First-principles data

1. Nb6Pd5Au [Immm]: r²SCAN bulk resistivity times mean free path along the axis where the product is largest 9.77 ×10⁻¹⁶ Ω m²
2. monoclinic As4Cr3Fe [P2/m, No. 10]: r²SCAN bulk modulus B 100 GPa